compound, symmetry, case, method, remark, isotropic hyperfine coupling constant of ¹⁷⁷Hf [MHz], ¹⁷⁷Hf anisotropic hyperfine parameter b (A∥ = a + 2b) [MHz]
monoclinic HfO₂, "P2₁/c, #14", "missing O atom paired with Hf-site Ca, charge -1, spin 1/2, on the O site with 3 Hf at a mean 2.08 Å, about C1 symmetry, nucleus: Hf with 6 O at 2.03 to 2.22 Å, with the most spin", DD-PBE0 on HSE06 geometries, "hardly checked against measurements for such a metal; the orbital term is left out, and may be large; the isotropic part lacks core polarization", 207, 15.1